Fr$_2$TeAt$_6$ (space group Fm-3m, cubic) by r2SCAN+rVV10 → calculated density 7.04 g/cc, formation energy ΔE$_{cp}$ relative to the most competing phases -53 meV/atom
Cs$_2$Zn$_3$S$_4$ (space group P4$_2$/mcm, tetragonal) by DFT-HSE06 → theoretical bandgap 3.41 eV
beta-VO(PO4) (space group Pnma) by r2SCAN+U → magnetization M 0.00 Bohr magnetons per atom
CuAlGeS$_4$ (space group I-4, tetragonal) by DFT-r2SCAN → calculated density 3.39 g/cc, formation energy ΔE$_{cp}$ relative to the most competing phases 0 meV/atom, cohesive energy 4.04 eV/atom [experimental value: CuAlGeS4 (tetragonal): density 3.4 g/cm³ (calculated from lattice parameters, X-ray)]